the aqueous conversion of [TiO(C2H3NO2)(OH)2]²⁻ (distorted square pyramidal, singlet, ligand bound by 1 O on N and 1 carbonyl O) to [Ti(C2H3NO2)(OH)4]²⁻ (octahedral, singlet, ligand bound by 1 O on N and 1 carbonyl O), balanced by liquid water; ligand, in any protonation state: acetohydroxamate
functional: ωB97M-V/SMD//B3LYP-D4 with no outer waters
remark: not checked against measurements
ΔG°(25 °C): 12.6 kJ mol⁻¹

the aqueous conversion of [Ba(C3H2O4)(OH)(H2O)5]⁻ (distorted capped trigonal prismatic, singlet, ligand bound by 1 carboxyl O) to [Ba(C3H2O4)(OH)(H2O)3]⁻ (pentagonal bipyramidal, singlet, ligand bound by 3 carboxyl O), balanced by liquid water; ligand, in any protonation state: malonate
functional: r2SCAN-D4/SMD//B3LYP-D4 with no outer waters
remark: not checked against measurements
ΔG°(25 °C): 0.8 kJ mol⁻¹

the aqueous conversion of [Sn(NH3)(OH)(H2O)2]⁺ (distorted seesaw, singlet) to [Sn(NH3)(OH)(H2O)]⁺ (trigonal pyramidal, singlet), balanced by liquid water
functional: LC-ωPBE-D3(BJ)/SMD//B3LYP-D4 with no outer waters
remark: not checked against measurements
ΔG°(25 °C): 1.5 kJ mol⁻¹

aqueous conversion of [Au(SO4)(OH)(H2O)2] (square planar, singlet, ligand bound by 1 sulfuryl O) to [Au(SO4)(OH)(H2O)] (square planar, singlet, ligand bound by 2 sulfuryl O), balanced by liquid water; ligand, in any protonation state: sulfate
functional: r2SCAN-D4/SMD//B3LYP-D4 with no outer waters
remark: not checked against measurements
ΔG°(25 °C): 10.6 kJ mol⁻¹

aqueous conversion of [Sc(HSO4)(H2O)6]²⁺ (capped trigonal prismatic, singlet, ligand bound by 1 sulfuryl O, protonated at sulfuryl O) to [Sc(HSO4)(H2O)7]²⁺ (dodecahedral, singlet, ligand bound by 1 sulfuryl O, protonated at sulfuryl O), balanced by liquid water; ligand, in any protonation state: sulfate
functional: ωB97M-V/SMD//B3LYP-D4 with 12 explicit outer waters and a learned potential's vibrations
remark: not checked against measurements; unsure by about 10 kJ/mol
ΔG°(25 °C): 8.0 kJ mol⁻¹

aqueous conversion of [Sc(C2H5O7P2)(H2O)4] (pentagonal bipyramidal, singlet, ligand bound by 3 phosphoryl O, protonated at alcohol O and phosphoryl O) to [Sc(C2H5O7P2)(H2O)6] (square antiprismatic, singlet, ligand bound by 2 phosphoryl O, protonated at alcohol O and phosphoryl O), balanced by liquid water; ligand, in any protonation state: 1-hydroxyethane-1,1-diphosphonate
functional: ωB97M-V/SMD//B3LYP-D4 with no outer waters
remark: not checked against measurements
ΔG°(25 °C): 20.0 kJ mol⁻¹

the aqueous conversion of [Pb(HPO4)(H2O)5] (pentagonal pyramidal, singlet, ligand bound by 1 phosphoryl O, protonated at phosphoryl O) to [Pb(HPO4)(H2O)4] (square pyramidal, singlet, ligand bound by 1 phosphoryl O, protonated at phosphoryl O), balanced by liquid water; ligand, in any protonation state: phosphate
functional: ωB97M-V/SMD//B3LYP-D4 with 12 explicit outer waters and a learned potential's vibrations
remark: not checked against measurements; unsure by about 10 kJ/mol
ΔG°(25 °C): 12.0 kJ mol⁻¹

the aqueous conversion of [Sc(C6H4O2)(OH)(H2O)3] (distorted octahedral, singlet, ligand bound by 2 phenolic O) to [Sc(C6H4O2)(OH)(H2O)4] (pentagonal bipyramidal, singlet, ligand bound by 2 phenolic O), balanced by liquid water; ligand, in any protonation state: catecholate
functional: ωB97M-V/SMD//B3LYP-D4 with no outer waters
remark: not checked against measurements
ΔG°(25 °C): 14.4 kJ mol⁻¹

aqueous conversion of [Zn(C6H12NO4)(H2O)2]⁺ (distorted octahedral, singlet, ligand bound by 2 alcohol OH, 1 amine N and 1 carboxyl O, protonated at coordinated alcohol O ×2) to [Zn(C6H12NO4)(H2O)]⁺ (trigonal bipyramidal, singlet, ligand bound by 2 alcohol OH, 1 amine N and 1 carboxyl O, protonated at coordinated alcohol O ×2), balanced by liquid water; ligand, in any protonation state: bicinate
functional: ωB97M-V/SMD//B3LYP-D4 with no outer waters
remark: not checked against measurements
ΔG°(25 °C): 14.4 kJ mol⁻¹

aqueous conversion of [V(C2H5O7P2)(OH)(H2O)3]⁻ (octahedral, triplet, ligand bound by 2 phosphoryl O, protonated at alcohol O and phosphoryl O) to [V(C2H6O7P2)(OH)2(H2O)2]⁻ (octahedral, triplet, ligand bound by 2 phosphoryl O, protonated at alcohol O and phosphoryl O ×2), balanced by liquid water; ligand, in any protonation state: 1-hydroxyethane-1,1-diphosphonate
functional: r2SCAN-D4/SMD//B3LYP-D4 with no outer waters
remark: not checked against measurements
ΔG°(25 °C): 1.5 kJ mol⁻¹

aqueous conversion of [Sc(C2O4)(OH)(H2O)4] (pentagonal bipyramidal, singlet, ligand bound by 2 carboxyl O) to [Sc(C2O4)(OH)(H2O)3] (octahedral, singlet, ligand bound by 2 carboxyl O), balanced by liquid water; ligand, in any protonation state: oxalate
functional: ωB97M-V/SMD//B3LYP-D4 with 12 explicit outer waters and a learned potential's vibrations
remark: not checked against measurements; unsure by about 10 kJ/mol
ΔG°(25 °C): 4.0 kJ mol⁻¹

aqueous conversion of [Zn(CH2N5)2(OH)(H2O)]⁻ (distorted tetrahedral, singlet, ligand bound by 2 ring N) to [Zn(CH2N5)2(OH)(H2O)2]⁻ (trigonal bipyramidal, singlet, ligand bound by 2 ring N), balanced by liquid water; ligand, in any protonation state: 5-aminotetrazolate
functional: PBE0-D3(BJ)/SMD//B3LYP-D4 with no outer waters
remark: not checked against measurements
ΔG°(25 °C): 12.0 kJ mol⁻¹

aqueous conversion of [Ti(C6H4O2)(OH)(H2O)4]⁺ (pentagonal bipyramidal, singlet, ligand bound by 2 phenolic O) to [Ti(C6H4O2)(OH)(H2O)3]⁺ (octahedral, singlet, ligand bound by 2 phenolic O), balanced by liquid water; ligand, in any protonation state: catecholate
functional: r2SCAN-D4/SMD//B3LYP-D4 with no outer waters
remark: not checked against measurements
ΔG°(25 °C): -8.1 kJ mol⁻¹

aqueous conversion of [Zr(C5H8NO4)(OH)3(H2O)] (distorted octahedral, singlet, ligand bound by 2 carboxyl O, protonated at amine N) to [Zr(C5H7NO4)(OH)2(H2O)] (octahedral, singlet, ligand bound by 1 amine N and 2 carboxyl O), balanced by liquid water; ligand, in any protonation state: L-glutamate
functional: PBE0-D3(BJ)/SMD//B3LYP-D4 with no outer waters
remark: not checked against measurements
ΔG°(25 °C): 0.6 kJ mol⁻¹

aqueous conversion of [Ce(C6H5O3)(H2O)6]²⁺ (dodecahedral, doublet, ligand bound by 1 carbonyl O and 1 phenolic O) to [Ce(C6H5O3)(H2O)7]²⁺ (capped square antiprismatic, doublet, ligand bound by 1 carbonyl O and 1 phenolic O), balanced by liquid water; ligand, in any protonation state: maltolate
functional: ωB97M-V/SMD//B3LYP-D4 with 12 explicit outer waters and a learned potential's vibrations
remark: not checked against measurements; unsure by about 10 kJ/mol
ΔG°(25 °C): 6.0 kJ mol⁻¹

the aqueous conversion of [La(SO4)(H2O)8]⁺ (capped square antiprismatic, singlet, ligand bound by 1 sulfuryl O) to [La(SO4)(H2O)7]⁺ (square antiprismatic, singlet, ligand bound by 1 sulfuryl O), balanced by liquid water; ligand, in any protonation state: sulfate
functional: PBE0-D3(BJ)/SMD//B3LYP-D4 with no outer waters
remark: not checked against measurements
ΔG°(25 °C): -9.1 kJ mol⁻¹

aqueous conversion of [B(C2H4NO2)(C2H5NO2)(OH)2] (tetrahedral, singlet, ligand bound by 1 amine N and 1 carboxyl O, protonated at amine N) to [B(C2H4NO2)2(OH)] (tetrahedral, singlet, ligand bound by 2 amine N and 1 carboxyl O), balanced by liquid water; ligand, in any protonation state: glycinate
functional: r2SCAN-D4/SMD//B3LYP-D4 with no outer waters
remark: not checked against measurements
ΔG°(25 °C): 7.5 kJ mol⁻¹

aqueous conversion of [Mn(C2H5NO2)(OH)(H2O)4]²⁺ (octahedral, quintet, ligand bound by 1 carboxyl O, protonated at amine N) to [Mn(C2H4NO2)(H2O)4]²⁺ (octahedral, quintet, ligand bound by 1 amine N and 1 carboxyl O), balanced by liquid water; ligand, in any protonation state: glycinate
functional: ωB97M-V/SMD//B3LYP-D4 with no outer waters
remark: not checked against measurements
ΔG°(25 °C): 3.8 kJ mol⁻¹

aqueous conversion of [Ce(HO2)(O2)(H2O)5]⁺ (roughly capped square antiprismatic, singlet, ligand bound by 3 O and 1 OH, protonated at coordinated O) to [Ce(HO2)(O2)(H2O)3]⁺ (capped trigonal prismatic, singlet, ligand bound by 3 O and 1 OH, protonated at coordinated O), balanced by liquid water; ligand, in any protonation state: peroxide
functional: LC-ωPBE-D3(BJ)/SMD//B3LYP-D4 with no outer waters
remark: not checked against measurements
ΔG°(25 °C): -7.2 kJ mol⁻¹

the aqueous conversion of [La(C2H3O2)2(H2O)5]⁺ (distorted capped square antiprismatic, singlet, ligand bound by 4 carboxyl O) to [La(C2H3O2)2(H2O)7]⁺ (capped square antiprismatic, singlet, ligand bound by 2 carboxyl O), balanced by liquid water; ligand, in any protonation state: acetate
functional: ωB97M-V/SMD//B3LYP-D4 with no outer waters
remark: not checked against measurements
ΔG°(25 °C): 18.4 kJ mol⁻¹

aqueous conversion of [Hf(C4H3O6)(H2O)5]⁺ (dodecahedral, singlet, ligand bound by 1 alcohol O and 2 carboxyl O, protonated at alcohol O) to [Hf(C4H3O6)(H2O)4]⁺ (capped octahedral, singlet, ligand bound by 1 alcohol O and 2 carboxyl O, protonated at alcohol O), balanced by liquid water; ligand, in any protonation state: L-tartrate
functional: PBE0-D3(BJ)/SMD//B3LYP-D4 with no outer waters
remark: not checked against measurements
ΔG°(25 °C): -3.0 kJ mol⁻¹

aqueous conversion of [Ce(C2O4)2(H2O)5] (capped square antiprismatic, singlet, ligand bound by 4 carboxyl O) to [Ce(C2O4)2(H2O)4] (square antiprismatic, singlet, ligand bound by 4 carboxyl O), balanced by liquid water; ligand, in any protonation state: oxalate
functional: ωB97M-V/SMD//B3LYP-D4 with no outer waters
remark: not checked against measurements
ΔG°(25 °C): -3.7 kJ mol⁻¹

the aqueous conversion of [Co(H2PO4)3(H2O)3]⁻ (octahedral, quartet, ligand bound by 3 phosphoryl O, protonated at phosphoryl O ×6) to [Co(H2PO4)3(H2O)2]⁻ (trigonal bipyramidal, quartet, ligand bound by 3 phosphoryl O, protonated at phosphoryl O ×6), balanced by liquid water; ligand, in any protonation state: phosphate
functional: r2SCAN-D4/SMD//B3LYP-D4 with no outer waters
remark: not checked against measurements
ΔG°(25 °C): 17.5 kJ mol⁻¹

the aqueous conversion of [ScF3(OH)(H2O)2]⁻ (distorted octahedral, singlet) to [ScF3(OH)(H2O)]⁻ (trigonal bipyramidal, singlet), balanced by liquid water
functional: LC-ωPBE-D3(BJ)/SMD//B3LYP-D4 with no outer waters
remark: not checked against measurements
ΔG°(25 °C): 1.2 kJ mol⁻¹